At the PBEsol level, tetragonal In$_{3}$P$_{2}$As [I-4m2] shows an E$_{form}$ of -0.21 eV atom⁻¹.